Calculations on the reaction Ti(CH3)(Cp)* → Ti(CH3)* + (Cp)* on Si-terminated C54-TiSi2(111) with optB88-vdW//rev-vdW-DF2 (remark: this method puts whole depositions too far uphill; the surface itself rearranges) yield a reaction energy relative to isolated adsorbed species, without coadsorbate interactions of 0.52 eV.

Calculations on the etch step Cl2(g) → Cl (near the surface, with no covalent bond to it) + Cl (on a further Si), with none of the surface's bonds parted (the first reaction of Cl2 near the Si-Ge back bond of (*Ge)SiCl3; once the site has reacted with 2 Cl2; Ge in place of two of the site's Si neighbours) on Cl-terminated Si(100)-(2×1), one Cl per dimer atom (1.18 nm² cell) with rev-vdW-DF2//r2SCAN+rVV10 (remark: not checked against measurements; includes the strain of a crowded layer) yield a binding energy of the reactant on the surface before reaction (negative if bound) of -0.18 eV.

Calculations on an O atom (bonded to 1 In, 1 Ga and 1 Zn; to 1 In, 1 Ga and 2 Zn without the defect; 2.54 Å from the defect) at an O vacancy holding one H (charge +1; as H on metal; the missing O was bonded to 2 In and 1 Ga; nearest metals In at 2.0 Å, In at 2.2 Å, Ga at 2.9 Å, Ga at 3.1 Å and Zn at 3.2 Å) in amorphous InGaZnO<sub>4</sub> with a low mass density of 5.53 g cm⁻³ with LAK on r2SCAN geometries (remark: such values missed their lab check; a learned potential made the glass) yield a ¹⁷O QCC (C_Q) of 4.73 MHz.

Calculations on a freestanding 0.61-nm-diameter nanowire oriented along the [10-10] direction of Ru (ruthenium metal) (P6<sub>3</sub>/mmc, no. 194) (10 atoms per repeat) with RPBE on rescaled r2SCAN geometries (remark: functionals differ widely on its moments) yield a max. site magnetic moment of 0.60 μB, a minimum local magnetic moment (negative if antiparallel to the largest) of -0.04 μB and a summed site magnetic moments Σm_i per 10-atom cell of 2.64 μB.

Calculations on (Al + F)-doped rutile TiO<sub>2</sub> (8-f.u. cell, 1 Ti replaced with Al, 1 O replaced with F) (lowest arrangement found, (101) film clamped to the lattice of SnO2, space group P1, the ideal rutile cell's axes, single domain at 0 K and fixed strain) with r2SCAN+rVV10 with PBEsol's Born charges and ε∞ (remark: this method missed its lab check; for one orientation of the dopants; the cell is polar, so this may be a frozen ferroelectric's response; undoped rutile TiO2 comes out much too soft) yield a static relative permittivity ε<sub>r</sub> (lowest principal value) of 43.9, a second-largest principal static dielectric constant of 68.8 and a static dielectric constant κ along the highest-permittivity principal axis of 120.

Calculations on the reaction H* + Cl* → HCl(g) (recombinative desorption) at the two atoms of one dimer (Si-H and Ge-Cl) on otherwise uncovered silicon (001) surface with 2×1 periodicity (2.36 nm² cell) with HSE06-D3(BJ)//r2SCAN+rVV10 (remark: not checked against measurements) yield a reaction energy including product desorption of 2.25 eV.

With RPBE//rev-vdW-DF2, we obtain for CH<sub>3</sub>NH* → CH<sub>3</sub>N* + H* on Cu(111) a transition-state energy relative to the adsorbed reactant of 1.39 eV.

Calculations on an isolated slab with 6 metal-atom layers built from bulk non-polar Pbcn HfO<sub>2</sub> in the (100) orientation (indexed on a 4.9 × 5.7 × 5.2 Å cell, bare) with r2SCAN+rVV10 (remark: not checked against measurements; the k-mesh can miss a band edge) yield a mean IE of the two faces of 7.70 eV, an electron affinity averaged over both surfaces of 3.17 eV and a calculated E<sub>gap</sub> (counting any surface states) of 4.53 eV.

Calculations on the reaction Ni(CH2CHCH)(Cp)* → Ni(Cp)* + CH2CHCH* on Al/Ni-terminated NiAl(110) with r2SCAN+rVV10//rev-vdW-DF2 (remark: the same calculation in rev-vdW-DF2 missed its lab check) yield a transition-state energy relative to the adsorbed reactant of 0.13 eV.

With harmonic transition-state theory on RPBE//rev-vdW-DF2, we obtain for BCl<sub>3</sub>* → BCl<sub>2</sub>* + Cl* on Mo(321) precovered with 23.4 B/nm² (1.11 nm² cell) (remark: the surface itself rearranges; the layer rearranges into a lower form than its reference; an adsorbed state may be short-lived; the layer has a lower arrangement that the search missed; the saddle has no imaginary mode on a rigid slab; counts from the reactant's rearranged layer; the reactant is unbound in this method, so this means little) a base-10 logarithm of the forward reaction rate constant in s⁻¹ at 200 °C of 12.1, a base-10 logarithm of the forward reaction rate constant in s⁻¹ at 300 °C of 12.2 and a base-10 logarithm of the forward reaction rate constant in s⁻¹ at 400 °C of 12.2.

With r2SCAN ΔSCF on r2SCAN+rVV10 geometries, we obtain for a Si atom (in Cl4Si2; bonded to 3 Cl and Si) of the adsorbed product of the step O-Si(SiCl3)Cl2* + H → O-Si(SiCl3)Cl* + HCl (earlier: Si2Cl6 binds at O-H and loses Cl as HCl; SiCl3 = trichlorosilyl) on silanol-terminated SiO<sub>2</sub> (α-cristobalite, (101) face) with 4.9 single ≡Si–OH sites per nm² (coverage 0.61 per nm²) (remark: not checked against measurements; the product may have lower forms) a Si 2p3/2 core-level shift (CLS) from the line of Si with bonds to 3 Cl and to Si in gas-phase Si<sub>2</sub>Cl<sub>6</sub> of -0.81 eV, an initial-state Si 2p3/2 CLS vs. Si with 3 Cl and one Si as nearest neighbors in Si<sub>2</sub>Cl<sub>6</sub> vapor of -0.13 eV and a final-state contribution to the Si 2p3/2 core-level shift relative to Si bonded to 3 Cl and Si in gas-phase Si<sub>2</sub>Cl<sub>6</sub> of -0.68 eV.

Calculations on NO adsorbed on TiN(111) with a full monolayer of O at the next N lattice sites and 1/3 ML H bonded to the O (coverage 1.08 per nm², intact) with vdW-DF2 (remark: not checked against measurements; an idealized termination; a bond of the surface opens) yield an E<sub>slab</sub>+ads − E<sub>slab</sub> − E<sub>ads</sub>,free of -2.58 eV.

With DFT-HSE06, we obtain for an oxygen self-interstitial (O<sub>i</sub>) in hexagonal lanthana (P-3m1, no. 164) (in its lowest form at each charge) (remark: not checked against measurements) an E(2−/0) - E<sub>VBM</sub> of 2.30 eV, a pressure coefficient of the (0/-2) transition level relative to the valence band maximum of -12 meV/GPa and a ∂(E<sub>CBM</sub> − ε(0/-2))/∂P of 17 meV/GPa.

With DFT-HSE06, we obtain for interstitial hydrogen (H<sub>i</sub>) in Ge (germanium) (net spin 1 μB at charge 0 and 0 μB at charge -1, in a metastable form at charge 0) (remark: one charge is never the lowest (negative U); such energies were too low in their lab check) an E<sub>em</sub> for electron capture at q = 0 (vertical, if radiative) of 0.60 eV and a vertical valence-band-to-defect transition energy, initial charge 0 of 0.20 eV.

Calculations on an O atom (bonded to C, and to Al of the surface) of intact adsorbed CoCp(CO)2 on amorphous Al<sub>2</sub>O<sub>3</sub> with a surface OH density of 7.2 nm⁻² (coverage 0.90 per nm²) with HSE06 ΔSCF on r2SCAN+rVV10 geometries (remark: its lab check passed, but had no case like this; one small patch, and a learned potential made the glass; the surface is metastable, as it has a lower form) yield an O 1s BE (vs. E<sub>vac</sub> of the adsorbate-free surface, one-point calibration to experiment) of 539.25 eV and an E<sub>B</sub>(O 1s) − E<sub>B</sub>(substrate O 1s) of 3.26 eV.

Calculations on the (111) coherent twin boundary with an anion twin plane in ScN (scandium mononitride) (Fm-3m, no. 225) (repeated every 28 Å) with HSE06 on r2SCAN geometries (remark: not checked against measurements) yield a calculated band gap of the perfect crystal of 0.916 eV.

Calculations on RuCp2 adsorbed on Al-terminated RuAl(100) precovered with 5.0 C2H5 per nm² (1.61 nm² cell) with rev-vdW-DF2 (remark: this method missed its lab check on clean surfaces) yield a chemisorption or physisorption energy (negative if bound) of -0.48 eV and a ΔΔE_ads vs. clean surface (positive = weaker binding) of 0.09 eV.

Calculations on the gas-phase reaction AsH2(hmds) → AsH2 + hmds (hmds: bis(trimethylsilyl)amido) with a collision-limit estimate on ωB97M(2)//PBE0-D3(BJ) (remark: not checked against measurements) yield a log10 k<sub>∞</sub> (s⁻¹), upper bound, 200 °C of -12.9, a log10 k<sub>∞</sub> (s⁻¹), upper bound, 300 °C of -7.3 and a log10 k<sub>∞</sub> (s⁻¹), upper bound, 400 °C of -3.3.

Calculations on the transition state of the gas-phase protolysis Cu(Me-amd) + N2H4 → Cu(NH2NH) + HMe-amd (singlet path; HMe-amd: N,N'-dimethylacetamidine, Me-amd: N,N'-dimethylacetamidinate) with ωB97X-D3(BJ) yield a Cu-N distance (breaking bond) of 1.92 Å, a Cu-N Mayer bond order (breaking bond) of 0.58, a H-N distance (breaking bond) of 1.35 Å, a H-N Mayer bond order (breaking bond) of 0.58, a d(Cu–N) of the forming bond of 1.93 Å and a Mayer bond order (MBO) of the Cu–N bond being formed of 0.67.

Calculations on hydrogen replacing phosphorus (H<sub>P</sub>) in c-boron phosphide with DD-RSH-CAM yield a nearest-neighbour distance d<sub>NN</sub> of H (neighbour: B), charge +2 of 1.26 Å, a displacement of H from the lattice site in charge state +2 of 0.72 Å, a nearest-neighbour distance d<sub>NN</sub> of H (neighbour: B), charge +1 of 1.22 Å, a displacement of H from the lattice site in charge state +1 of 0.74 Å, a nearest-neighbour distance d<sub>NN</sub> of H (neighbour: B), charge 0 of 1.19 Å and a displacement of H from the lattice site in charge state 0 of 0.87 Å.

Calculations on a free-standing (111) film of 4 cation layers cut from polar orthorhombic (Pca21) ZrO2 (polar axis c, 1×2 cell, with 1 × (O²⁻ added on the positive face and O²⁻ taken off on the negative face) per 92 Å² cell) with one-shot HSE06 on r2SCAN+rVV10 orbitals and geometries (remark: not checked against measurements) yield a surface energy γ (mean of both faces) of 1.19 J/m^2, an energy with respect to the bulk monoclinic (P21/c) phase of 487.4 meV per cation, a parent-crystal ΔE vs. bulk monoclinic (P21/c) of 62.4 meV per cation, a surface charge-pair formation energy E<sub>f</sub> with respect to the clean film (per pair, negative when favoured) of -0.326 eV and an ionisation potential shift relative to the clean slab (measured from the bulk valence band maximum, averaged over the two faces) of -0.17 eV.

Calculations on the elementary step SiHI<sub>2</sub>* + * → SiI<sub>2</sub>* + H* on NiSi<sub>2</sub>(111) with Si termination with rev-vdW-DF2 (remark: a reactant or product has no intact minimum) yield a silicon-hydrogen distance in the activated complex (bond being broken) of 1.99 Å, a transition-state imaginary-mode wavenumber with immobile slab atoms, sign dropped of 321 1/cm, a net QTAIM charge on the adsorbate in the transition state of -0.52 e and a ZPE difference between transition state and initial state of -0.10 eV.

Calculations on Ta(NH<sub>2</sub>)Br<sub>2</sub>* isomerization to Ta(HBr)(NH)Br* on ε-TaN(10-11) (N termination) with optB88-vdW//rev-vdW-DF2 (remark: this method puts whole depositions too far uphill) yield a reaction energy relative to isolated adsorbed species, without coadsorbate interactions of 1.57 eV.

Calculations on wurtzite-type AlN with indium on 8.33% of the cation sites, filling adjoining basal planes sequentially (stress-free, Al44In4N48 cell, uniform polarization reversal through the layered hexagonal structure) with DFT-PBEsol (remark: not checked against measurements) yield a transition-state energy for polarization switching, relative to the initial polar state of 239.9 meV per formula unit, an end-point energy difference of the switching path (final minus initial) at fixed dopant arrangement of 0.0 meV per formula unit and a P<sub>s</sub> along c (ΔP/2) of 132.3 μC/cm2.